BKO8P2Sr (space group Cc, #9)
functional: r2SCAN
calculated density: 3.06 g cm⁻³
energy relative to competing phases: -6 meV atom⁻¹
E_coh: 5.69 eV atom⁻¹
experimental value: BKO8P2Sr (tetragonal, I-42d): density 3.1 g/cm³ (calculated from X-ray cell)

CN3Ti4 (space group I4/mmm, #139)
functional: r2SCAN
resistivity–mean free path product: 9.3 10⁻¹⁶ Ω m²
resistivity times electron mean free path along the axis where the product is smallest: 7.0 10⁻¹⁶ Ω m²
ρλ along the worst axis: 28.6 10⁻¹⁶ Ω m²
current spin polarization (I_maj − I_min)/(I_maj + I_min): 0.00 %

Mn5Ga (space group Cmmm)
functional: r²SCAN+DMFT at 600 K with a fixed double counting, paramagnetic, with an assumed rate for phonons
DMFT resistivity at 600 K: 164 μΩ cm
S (DMFT, 600 K): 1.5 μV K⁻¹

ordered CdTe0.8Se0.2 (space group P3m1, #156)
functional: r²SCAN+rVV10
E_f: -0.55 eV atom⁻¹

orthorhombic GeSr2 (space group Pnma, #62)
functional: phonons at Γ and the response to a field (r²SCAN)
low-frequency dielectric constant used as input to AMSET: 24.9
polar phonon effective energy ħω_eff: 17 meV

SSbSc2(210) slab (space group Pnma, #62)
functional: r²SCAN+rVV10
electron work function: 3.57 eV

O13Sc2Zr5 (space group R3, #146)
functional: r2SCAN
electronic part of the relative permittivity (ε_el): 4.89
min ω_opt(Γ): 59 1/cm
highest zone-centre vibrational frequency including the LO shift: 720 1/cm
mean polar phonon frequency: 91 1/cm

Al2Co3Hf (space group P-3m1, #164)
functional: r2SCAN
magnetic moment: 0.00 μB per atom

BrCrCu6O8 (space group Fm-3m, #225), element: O, hole: whole
functional: r²SCAN+U, with a whole hole
remark: may be 1 to 2 eV off in a magnet with no gap
position of the first maximum of dμ/dE in the r2SCAN+U O K-edge XAS: 529.3 eV
E_peak (first peak, O K-edge NEXAFS, r2SCAN+U): 530 eV
E_peak of the most intense O K-edge NEXAFS feature (r2SCAN+U): 535.6 eV

Li2O3Si (space group Cmc21, #36)
functional: an optimally tuned hybrid (PBE-based)
calculated direct–fundamental bandgap difference (optimally tuned hybrid functional): 0.34 eV
SR exact-exchange weight from optimal tuning: 38.2 %
second central moment of the Wannier function used in the tuning procedure: 1.08 Å²

GaSnBi (space group Pnma)
functional: r²SCAN+rVV10
V/N: 27.0 Å3/atom

CrNaP2S6(10-1) slab (space group P21/c, #14)
functional: r2SCAN
E_surf: 0.08 J m⁻²

UZr5C6 (space group C2/m), (131) surface
functional: r2SCAN
E_surf: 1.64 J m⁻²

YIr3P (space group P4/nmm)
functional: r2SCAN
bulk modulus: 224 GPa

N5Zr4 (space group I4/m, #87)
functional: r²SCAN, harmonic
r2SCAN-calculated lowest optical vibrational frequency at Γ (minus sign for imaginary modes): 85 1/cm
ω_max(Γ) (r2SCAN, no LO-TO splitting): 573 1/cm
min. cell-doubling phonon freq. (r2SCAN, imaginary as negative): 53 1/cm
frequency of the leading phonon instability in r²SCAN (negative, 0 if no mode is unstable): 0 1/cm
highest frequency in the r²SCAN phonon dispersion: 643 1/cm
r²SCAN mean phonon frequency: 346 1/cm

MgO3V (space group Cmcm, #63)
functional: r2SCAN
remark: the magnetic order is undecided
maximum atomic magnetic moment μ_max: 0.72 Bohr magnetons
volume magnetization μ_0M: 0.17 T
FM stabilisation energy against the most favourable competing order: 0.0 meV per magnetic atom

AgIn3Sb2Se2 (space group P-4m2, #115)
functional: r²SCAN+rVV10
bulk modulus: 49 GPa

Li2TiCl6 (space group P-31m)
functional: r²SCAN+rVV10
shear elastic modulus: 11 GPa
E-modulus: 28 GPa

Dy3InMg (space group Cmcm, #63)
functional: r2SCAN
calculated density: 7.51 g cm⁻³
energy relative to competing phases: 14 meV atom⁻¹
Fermi-level density of states: 0.69 per eV per atom

AlCa3 (space group Pm-3m, #221)
functional: G₀W₀@r²SCAN
hot-electron lifetime at 2 eV (G0W0): 3.9 fs
inelastic mean free path (IMFP) of 2 eV electrons from G₀W₀: 1.1 nm
inelastic mean free path (IMFP) of 5 eV electrons from G₀W₀: 0.3 nm
τ_h at 2 eV (G₀W₀): 1.3 fs
hot-hole inelastic mean free path λ_h at 2 eV from one-shot GW: 0.6 nm

half-Heusler BiLiMg
functional: r²SCAN+rVV10
calculated density: 5.19 g cm⁻³
energy relative to competing phases: -78 meV atom⁻¹
E_coh: 2.52 eV atom⁻¹

BeCd3Te4 (space group P-43m, #215)
functional: AMSET without the carriers' screening of phonons (r²SCAN's bands fitted to HSE06's, with spin-orbit coupling)
thermoelectric power from AMSET for 10¹⁹ electrons/cm³ at 900 K: -197 μV K⁻¹
electron POP scattering rate at 900 K (undoped crystal): 99.0 per ps
fraction of electron scattering due to polar phonons in the pure crystal at 900 K: 93 %

SrCa2Ga4 (space group Immm), spin-orbit: if heavy
functional: r2SCAN
phonon-limited resistivity along the most conductive direction at room temperature: 34.45 μΩ cm
ratio of the largest to the smallest principal resistivity: 2.75
electrical resistivity due to phonon scattering at 77 K in the Ziman approximation, using r2SCAN with any correction for spin-orbit interaction: 8.20 μΩ cm
temperature coefficient of the phonon-limited resistivity at room temperature (r2SCAN, with any spin-orbit correction): 0.354 % per K
Drude relaxation time at room temperature (r2SCAN, with any spin-orbit correction): 9.5 fs
plasma frequency ω_p (r²SCAN, with any spin-orbit correction): 3.33 eV

D019 Al3Y (space group P63/mmc, #194), start: PBEsol
functional: G₀W₀@PBEsol
τ_e at 2 eV (G₀W₀, PBEsol starting point): 13.7 fs
electron λ_inel (2 eV, G₀W₀ on PBEsol): 7.4 nm
inelastic lifetime τ of 2 eV holes from PBEsol-based G0W0: 7.4 fs
inelastic mean free path λ_h for holes at 2 eV from one-shot GW with a PBEsol starting point: 4.0 nm
electron λ_inel (5 eV, G₀W₀ on PBEsol): 1.1 nm